First-principles data

| Crystal | System | Method | Remark | Quadrupole coupling C_Q of ¹⁷O [MHz] |
|---|---|---|---|---|
| amorphous InGaZnO4 of low density (5.53 g/cm³) | O atom (bonded to 1 In, 2 Ga and 1 Zn; 3.68 Å from the defect) at interstitial H (charge -1; as a hydroxyl; nearest metals Ga at 2.4 Å, Ga at 2.5 Å, Zn at 2.5 Å, Zn at 2.7 Å and In at 2.9 Å) | LAK on r2SCAN geometries | such values missed their lab check; a learned potential made the glass; metals trap two of the electrons, and in HSE06 such forms are almost never as stable as charge +1; includes a lasting rearrangement of the glass | 1.84 |